Compound & Space group & Theory & Mean energy of a set of vacancies [eV] \\
\hline
La3Co2Al3 & C2/m & DFT (r2SCAN) & 1.39 \\